DFT results

BiSbO₄ (Cm, #8)
functional: r2SCAN meta-GGA
density: 7.277 g/cm³
mean distance to the nearest neighbour: 1.990 Å
lattice constant a: 11.71 Å
lattice constant b: 3.975 Å
lattice constant c: 3.887 Å
β of the conventional cell: 95.04 °